Simulation summary

| Compound | System | Functional | Remark | Result |
|---|---|---|---|---|
| the reaction Al(N(CH3)2)2* + RhCl(PF3)2* → Al(N(CH3)2)2Cl* + Rh(PF3)2* on Al/Rh-terminated RhAl(110) | - | r²SCAN+rVV10//rev-vdW-DF2 | this method puts whole depositions too far uphill | reaction energy at infinite separation of the adsorbed species -1.04 eV |
| the reaction C2* → 2 C* on Al-terminated θ-CuAl2(001) | - | rev-vdW-DF2 | not checked against measurements | reaction energy at infinite separation of the adsorbed species 0.25 eV |
| the reaction MoO2Cl* → MoO2* + Cl* on Si-terminated tetragonal MoSi2(112) | - | rev-vdW-DF2 | this method puts whole depositions too far uphill; the surface itself rearranges | reaction energy at infinite separation of the adsorbed species -0.28 eV |
| CH3C(O)CC(CH)O* + O* → CH2C(O)CC(CH)O* + OH* step on the (110) surface of Mo | - | RPBE//rev-vdW-DF2 | not checked against measurements | reaction energy at infinite separation of the adsorbed species 1.29 eV |
| clean (111) facet of Pt | reaction [C4H9S]* + Ru(tmm)(CO)3 → [C4H9S]Ru(tmm)(CO)2* + CO (Ru(tmm)(CO)3 = tricarbonyl(trimethylenemethane)ruthenium) at a full inhibitor layer of butanethiol (bound by BuSH → C4H9S* + ½ H2; 5.4 per nm²), less one molecule per cell,, 1.67 nm² surface unit cell | optB88-vdW//r²SCAN+rVV10 | not checked against measurements | overall reaction energy, separated reactants to separated products 1.59 eV |
| the reaction SiHN(CH3)2* → SiN(CH3)2* + H* on Si-terminated TaSi2(10-12) | - | RPBE//rev-vdW-DF2 | not checked against measurements | reaction energy at infinite separation of the adsorbed species -0.28 eV |
| Cp(ads) + O(ads) → cyclo[CCHCHCHCH](ads) + OH(ads) on the Ru(10-15) surface | - | rev-vdW-DF2 | not checked against measurements | reaction energy at infinite separation of the adsorbed species 0.08 eV |
| the reaction SiHOC(CF3)(CHC(CF3)(O))* → hfac* + SiH* on Ir(211) | hfac: hexafluoroacetylacetonate | r²SCAN+rVV10//rev-vdW-DF2 | not checked against measurements | reaction energy at infinite separation of the adsorbed species -0.52 eV |
| elementary step CH2CCH2* + * → CH2CCH* + H* on NiSi2(111) with Si termination | - | rev-vdW-DF2 | not checked against measurements | reaction energy at infinite separation of the adsorbed species 0.72 eV |
| amorphous HfO2 with 6.7×10¹⁴ OH/cm² | reaction Hf(NMe2)4 → HfC8H24N4(H)* (in which the surface's O-H bond parts, with what it took from the surface in brackets; Hf(NMe2)4 = tetrakis(dimethylamido)hafnium) at a full inhibitor layer of methoxytrimethylsilane (bound by SiMe3(OMe) + H* → SiC3H9* + CH4O; 2.5 per nm²), less one molecule per cell,, 1.19 nm² surface unit cell | optB88-vdW//r²SCAN+rVV10 | not checked against measurements; one patch of a glass that a learned potential made | ΔE_rxn (separated reactants → adsorbed products) -1.66 eV |
| reaction Rh(acac)(cod)* → Rh(cod)* + acac* on Rh(211) | acac: acetylacetonate, cod: 1,5-cyclooctadiene | RPBE//rev-vdW-DF2 | this method puts whole depositions too far uphill | reaction energy at infinite separation of the adsorbed species -1.52 eV |
| surface reaction H2* + Cl* → HCl* + H* on the Cu(111) surface | - | RPBE//rev-vdW-DF2 | not checked against measurements | reaction energy at infinite separation of the adsorbed species 0.57 eV |
| amorphous SiO2 with 4.1×10¹⁴ OH/cm² | reaction O-H* + HfCp2Me2 → O-Hf(C5H5)2Me* + CH4 (HfCp2Me2 = bis(cyclopentadienyl)dimethylhafnium), 1.45 nm² surface unit cell | optB88-vdW//r²SCAN+rVV10 | not checked against measurements; one patch of a glass that a learned potential made; the slab has a lower form | ΔE_rxn (separated reactants → adsorbed products) -2.96 eV; overall reaction energy, separated reactants to separated products -2.74 eV; energy required to desorb the gaseous product 0.22 eV |
| elementary step CHNH* + * → HCN* + H* on C54-TiSi2(111) with Si termination | - | r²SCAN+rVV10//rev-vdW-DF2 | not checked against measurements | reaction energy at infinite separation of the adsorbed species 0.39 eV |
| bare TiN(100) surface | reaction Ru(EtCp)(dmpd) → Ru(EtCp)* + dmpd* (Ru(EtCp)(dmpd) = (2,4-dimethylpentadienyl)(ethylcyclopentadienyl)ruthenium), 1.16 nm² surface unit cell | r²SCAN+rVV10 | not checked against measurements | ΔE_r for forming the adsorbed products from the non-interacting reactants, with the surface annealed -1.19 eV |
| amorphous Si3N4, surface groups: 4.3 NH2/nm² + 4.3 NH/nm² | reaction [C5H9O2]* + HfCl4 → Cl* + [C5H9O2]HfCl3 at a full inhibitor layer of pivalic acid (bound by tBuCOOH + NH2* → C5H9O2* + NH3; 3.4 per nm²), less one molecule per cell,, 1.16 nm² surface unit cell | rev-vdW-DF2//r²SCAN+rVV10 | not checked against measurements; its edge-sharing tetrahedra may be unusually reactive; one patch of a glass that a learned potential made; the slab has a lower form | ΔE_rxn (separated reactants → adsorbed products) -0.38 eV; overall reaction energy, separated reactants to separated products 0.10 eV |
| amorphous Si2N2O with 1.7 NH2, 3.4 OH and 3.4 NH per nm² | reaction O-H* + HfCl4 → O-HfCl3* + HCl, 1.18 nm² cell | ωB97M-V//r²SCAN+rVV10 | not checked against measurements; its edge-sharing tetrahedra may be unusually reactive; one patch of a glass that a learned potential made; the adsorbed by-product has given its proton to another atom; the slab has a lower form | ΔE_rxn (separated reactants → adsorbed products) -1.11 eV; energy required to desorb the gaseous product 0.64 eV |
| amorphous Al2O3 with 7.2×10¹⁴ OH/cm² | reaction Ru(chd)(CO)3 → Ru(chd)(CO)2* + CO (Ru(chd)(CO)3 = tricarbonyl(1,3-cyclohexadiene)ruthenium), 1.11 nm² surface unit cell | rev-vdW-DF2//r²SCAN+rVV10 | not checked against measurements; one patch of a glass that a learned potential made; other bonds change too; the slab has a lower form | ΔE_rxn (separated reactants → adsorbed products) 0.24 eV; overall reaction energy, separated reactants to separated products 0.47 eV; energy required to desorb the gaseous product 0.23 eV |
| otherwise uncovered silicon (001) surface with 2×1 periodicity | reaction GeH3* → GeH2* + H* (decomposition of an adsorbed fragment; the group's H moves to a surface Si atom that is bonded to its site, and its Ge atom bonds to a surface Si atom that is bonded to its site) at neighbouring atoms of two dimers in one row (Si-GeH3 and Si-H), surface cell area 2.36 nm² | r²SCAN+rVV10 | not checked against measurements; a state with two lone dangling bonds may have a lower, spin-polarized form; the path was followed in a higher electronic state | ΔE_rxn -0.31 eV |
| the reaction CCHCHCHO* → CCHCHCO* + H* on W(110) | - | RPBE//rev-vdW-DF2 | not checked against measurements | reaction energy at infinite separation of the adsorbed species -0.66 eV |
| elementary step CH2NH* → CH2N* + H* on the Si-terminated (011) surface of MnP-type RhSi (axes b < a < c) | - | rev-vdW-DF2 | not checked against measurements | reaction energy at infinite separation of the adsorbed species 0.37 eV |
| the reaction CH2OH* → CHOH* + H* on Ni-terminated δ-Ni2Si(100) (axes b < a < c) | - | r²SCAN+rVV10//rev-vdW-DF2 | not checked against measurements | reaction energy at infinite separation of the adsorbed species 0.35 eV |
| the reaction Al(CH3CH(CH2)CH3)2(acac)* → Al(CH3CH(CH2)CH3)2* + acac* on Al/Co-terminated CoAl(110) | acac: acetylacetonate | r²SCAN+rVV10//rev-vdW-DF2 | this method puts whole depositions too far uphill; the slab's lower magnetic state isn't used | reaction energy at infinite separation of the adsorbed species 0.02 eV |
| reaction Ta((CH3)3CNH)(NH2)* + H* → Ta(NH2)* + (CH3)3CNH2* on N-terminated ε-TaN(10-11) | - | rev-vdW-DF2 | this method puts whole depositions too far uphill | reaction energy at infinite separation of the adsorbed species 1.14 eV |
| H/Si(110) surface, H-covered everywhere but the reaction site | reaction GeH4(g) → GeH3* + H* (dissociative adsorption; GeH3 goes to the Si atom and H to the Ge atom) at two bonded surface atoms (bare Si and bare Ge), surface cell area 1.25 nm² | HSE06-D3(BJ)//r²SCAN+rVV10 | not checked against measurements; one fragment hasn't reached its own site; other bonds change too | E(product) − E(separated reactants) -0.88 eV |
| elementary step SiH2F2* + * → SiHF2* + H* on Mo3Si(110) with Si termination | - | optB88-vdW//rev-vdW-DF2 | not checked against measurements | reaction energy at infinite separation of the adsorbed species 0.38 eV |
| Cu2O(100) with 5.6 bridging OH per nm² (a model of copper's native oxide) | reaction O-H* + WF6 → O-WF5* + HF, 1.43 nm² cell | r²SCAN+rVV10 | not checked against measurements | ΔE_rxn (separated reactants → adsorbed products) -1.51 eV; overall reaction energy, separated reactants to separated products -0.84 eV; energy required to desorb the gaseous product 0.68 eV |
| the reaction NiO* → Ni* + O* on Ni(111) | - | optB88-vdW//rev-vdW-DF2 | this method puts whole depositions too far uphill | reaction energy at infinite separation of the adsorbed species -0.16 eV |
| elementary step CH3CHCHC* + * → CH2CHCHC* + H* on RuAl(100) with Al termination | - | optB88-vdW//rev-vdW-DF2 | not checked against measurements | reaction energy at infinite separation of the adsorbed species 0.24 eV |
| clean (010) surface of orthorhombic NiSi (Pnma, b < a and b < c) | reaction RuO4 → RuO3* + O*, 1.13 nm² surface unit cell | optB88-vdW//r²SCAN+rVV10 | not checked against measurements; a structure isn't fully relaxed; other bonds change too; the slab has a lower form | ΔE_r for forming the adsorbed products from the non-interacting reactants, with the surface annealed -8.39 eV |
| the reaction CH3CH(CH3)CH3* → CH3C(CH3)CH3* + H* on Hf/N-terminated HfN(100) | - | optB88-vdW//rev-vdW-DF2 | not checked against measurements; the program warned about an electronic state | reaction energy at infinite separation of the adsorbed species -0.28 eV |
| TaI2* + H* → TaI* + HI* on Al-terminated Al3Ta(110) | - | optB88-vdW//rev-vdW-DF2 | this method puts whole depositions too far uphill | reaction energy at infinite separation of the adsorbed species 1.92 eV |